Calculated properties

rVV10 predicts that CH3Cl (No. 14) (pressure: 2 GPa) has a V/N of 10 Å^3/atom.

DFT-PBEsol predicts that MgHgCdS3 (P3m1) has a V/N of 24 Å^3/atom.

PET-OMat-S (machine-learned potential) gives intermetallic Mn4CoAl5 (No. 123) a minimum optical phonon frequency ω_min at the Γ point (imaginary modes negative) of 88.91 cm⁻¹.

DFT-r2SCAN predicts that lutetium lead oxide (Lu2Pb2O7) (No. 227) has a computed minimum direct band gap of 1.347 eV.

DFT (LDA) predicts that silver tungsten bromide (Ag2WBr6) (No. 148) (under biaxial strain of +1.5% in the (0001) plane) has a V/N of 25 Å^3/atom.

DFT-PBEsol predicts that intermetallic MnRuFeAl (No. 216) (remark: not the ground state) has a mean density of states in a window of roughly ±0.2 eV centred on E_F of 0.323 states/eV per atom, an average Fermi velocity of 2.128 10⁵ m/s, a spin polarization near E_F of 70.30 %, a Hill shear modulus of 129.1 GPa, a VRH-averaged elastic modulus E of 324.1 GPa and a c11 of 341.7 GPa.

DFT-r2SCAN gives WCrIr6 (P4/mmm) a mean density of states in a window of roughly ±0.2 eV centred on E_F of 0.601 states/eV per atom, a spin polarization near E_F of 46.22 % and a maximum spin magnetic moment on a single atom of 2.771 μ_B.

EV93 predicts that copper silver aluminum telluride (CuAgAl2Te4) (No. 1) has a computed minimum direct band gap of 0.299 eV.